Computed values

Calculations on a Si dangling bond (backed by three Si, a centre of the Pb family) (charge +1; 1.3 Å into the Si from the interface; nearest its centre are Si at 0.0 Å, Si at 2.3 Å and Si at 2.3 Å) in a stack of SiO2 layer on the (111) surface of silicon with PBEsol on HSE06 geometries (remark: atoms' shifts narrowly missed their lab check; one small model of the interface) yield an initial-state Si 2p binding-energy shift caused by the defect (one atom 0.0 Å from the defect's centre) of 1.33 eV, an initial-state Si 2p binding-energy shift caused by the defect (mean over 3 atoms 2.3 Å from the defect's centre) of 0.58 eV, an initial-state Si 2p binding-energy shift caused by the defect (one atom 3.4 Å from the defect's centre) of 0.49 eV, an initial-state Si 2p binding-energy shift caused by the defect (one atom 3.5 Å from the defect's centre) of 0.47 eV, an initial-state Si 2p binding-energy shift caused by the defect (one atom 3.6 Å from the defect's centre) of 0.46 eV and an initial-state Si 2p binding-energy shift caused by the defect (mean over 3 atoms 3.8 Å from the defect's centre) of 0.38 eV.